Calculations on ordered SnTe0.2Se0.8(110) (space group I4) (terminated by half a layer of SnTe over SnSe, from the bulk band edges) with r²SCAN+rVV10 yield an ionization potential (IP) of 4.42 eV.

Calculations on K3BS3(10-1) (space group P2_1/c) (terminated by K over KS, from the bulk band edges) with HSE06 yield an ionization potential (IP) of 3.84 eV.